orthorhombic MnNiGe (Pnma) by r2SCAN => modulus of rigidity (G) 52 GPa, elastic modulus 137 GPa
Pt3Sc2Sr(102) surface (No. 62) by RPBE => H adsorption energy (RPBE) -0.53 eV